First-principles data

an antiparallel bilayer of PtS2 midway between AbC AcB and AbC BaC stacking (sites lettered from the bottom, anions in capitals) was studied in HSE06-D3(BJ) on r2SCAN+rVV10 geometries (remark: not checked against measurements; sensitive to the layer spacing, which this method didn't relax), where its stacking energy with respect to AbC AcB equals 36.15 meV per unit cell. Within DFT-r2SCAN, wurtzite Al0.75Sc0.25N in which Ti replaces 8.33% of the cations and C replaces 8.33% of the anions (fully relaxed, single Al32Sc12Ti4C4N44 SQS) is found to have a static relative permittivity εr normal to c at constant strain of 10.14 and an ε33^S (static) of 14.62. the dissociation of adsorbed SiFI3 into adsorbed SiI3 and adsorbed F on the Si-terminated (021) surface of C49-TiSi2 (indexed with a < c < b) was studied in RPBE//rev-vdW-DF2 (remark: not checked against measurements; the surface itself rearranges; an adsorbate has partly split), where its reaction energy for separately adsorbed reactants and products equals -0.24 eV. N_O in a-InGaZnO4 (cooling rate 270 K/ps) (O site originally coordinated by Zn (1.93 Å) and two In (2.06 and 2.13 Å)) was studied in HSE06 (relaxed in HSE06) (remark: a learned potential made the glass; not checked against measurements, and a related check on crystals missed; one site in one model; includes a lasting rearrangement of the glass), where its donor ionization energy (+1/0) equals 0.97 eV, its E(+1/-1) - E_VBM equals 2.05 eV and its E(+1/0) - E_VBM equals 1.54 eV. Within r2SCAN with HSE06 band edges, Ni_i in monoclinic gallium sesquioxide (Δμi = 0 for all elements, relative to the elemental phases) (remark: a lower state may be missing; not checked against measurements) is found to have a midgap formation energy of 1.54 eV and a q minimizing the formation energy E_f(q) at EF = Eg/2 above the VBM of 2 e. Within RPBE ΔSCF on r2SCAN+rVV10 geometries, a C atom (in C3H9Si; bonded to 3 H and Si; one of 3 alike) of reacted SiHMe3 (split into C3H9Si (on O) and H (on O)) on (111) surface of iridium with 25% of its fcc hollows occupied by oxygen in a 2×2 superstructure (surface concentration Γ = 0.98 nm⁻²) (remark: not checked against measurements; other products may be lower) is found to have a core-level C 1s binding-energy shift (relative to C bonded to 3 H and Si in gaseous SiHMe3, after adding the adsorbate-free surface's work function) of -0.82 eV. Within a mean-field microkinetic model on optB88-vdW//rev-vdW-DF2 (worse than guessing on published processes), thermal ALD growth of NiSi on the Ni/Si-terminated (111) surface of NiSi from nickel N,N'-dimethylacetamidinate, Ni(Me-amd)2, followed by SiH3CH3 (doses: 10 Pa for 2 s then 100 Pa for 10 s, with 5 s purges, Me-amd: N,N'-dimethylacetamidinate) (remark: this model missed its lab check; growth from the precursor alone may be false; the precursor already loosens a ligand as it lands; the model has no sink for the precursor's carbon, so any that stays limits growth; unlimited, CVD-like growth from an endless supply of gas, off the film's composition, with solid C favoured; the precursor alone deposits more if its residues can form a compound) is found to have a net areal density of Ni atoms added per cycle at 400 °C of 730 atoms/nm² and a net areal density of Si atoms added per cycle at 400 °C of 79 atoms/nm². Within DFT-r2SCAN, a vacancy of Al next to a vacancy of O in α-Al2O3 in R-3c (charge -1, atom: Al with 6 O at 1.83 to 1.98 Å, 2.4 Å from the defect) is found to have a net Bader charge on Al in the ground state of 2.52 e and an Al Bader charge variation ΔQ with respect to the perfect lattice of 0.01 e. Within HSE06 on r2SCAN geometries, β-Ga2O3:I (C2/m) with [I] = 1.6×10²¹ cm⁻³ (2.78% of the O sites) (periodic array of neutral dopants, site beside 3 Ga (1 of them tetrahedral), at the undoped r2SCAN lattice, no spin-orbit coupling) (remark: not checked against measurements) is found to have a calculated band gap Eg of the undoped host of 4.149 eV. polar orthorhombic (Pca21) ZrO2 with Mg on 3.12% of the cation sites and compensating vacancies on 1.56% of the O sites ((111) thin film, in-plane biaxial strain +3%, one Zr31MgO63 quasirandom supercell, homogeneous ferroelectric switching along the Pbcm path in which O²⁻ penetrates the cation planes) was studied in DFT (LDA) (remark: not checked against measurements; the polar phase is strongly distorted), where its polarization switching barrier equals 153.5 meV per formula unit, its ΔE(reversed − initial), same dopant site occupancy equals 0.7 meV per formula unit and its c-axis spontaneous polarization, half the polarization change on switching equals 77.1 μC cm⁻². Within DFT-r2SCAN, Cl migration by the interstitial mechanism in Ta in Im-3m (at the highest saddle for diffusion in three dimensions, Cl next to 8 Ta) is found to have a shortest chlorine-tantalum distance of 2.29 Å, a separation of the chlorine atom from the closest ideal Cl-neighboring tantalum lattice site of 1.85 Å and a Cl jump distance of 1.65 Å. Within RPBE//rev-vdW-DF2, CH3CHCH* dissociation to CH3CCH* + H* at the (110) surface of molybdenum (remark: no saddle, as the path falls straight to the products; the top lies below the separated reactants or products) is found to have an E_max(proposed path) − E(adsorbed reactant) of -0.03 eV. Within HSE06 on r2SCAN geometries, an In atom (bonded to 5 O; to 6 O without the defect; 2.21 Å from the defect) at an O vacancy (charge +2; the missing O was bonded to 2 In and 1 Ga; nearest metals In at 2.0 Å, In at 2.2 Å, Ga at 2.3 Å, In at 3.6 Å and Zn at 3.8 Å) in amorphous In-Ga-Zn oxide (In:Ga:Zn = 10:1:1) (remark: such values missed their lab check, which had only other elements; a learned potential made the glass; includes a lasting rearrangement of the glass) is found to have a C_Q (e²qQ/h) of ¹¹⁵In of 246 MHz. Al_i in amorphous W2C (largest interstitial voids as initial sites, relaxed, arithmetic mean over sites) was studied in PBEsol on r2SCAN geometries (remark: the same calculation in r2SCAN missed its lab check; a learned potential made the glass; the glass settled further at some sites; single hops understate the barrier to diffusion), where its smallest single-jump activation barrier equals 2.08 eV and its saddle-point solution energy of the lowest-barrier hop vs. bulk Al equals 2.25 eV. Within DFT-PBEsol, diffusion of W-site Co via W vacancies in cubic wolfram (W) in Im-3m (path: the lowest for long-range travel) is found to have a migration barrier of 1.57 eV. Within DFT-r2SCAN, the (C_i + P_Si) complex in 4H-carborundum (4H host, defect with charge +1 and Cs point-group symmetry) (remark: the ground state's spin is unsure) is found to have a bond length r(C–C) in the defect center of 1.362 Å, a smallest bond length r(P–C) at the defect centre of 1.700 Å and a net integrated spin magnetization of 2 μ_B.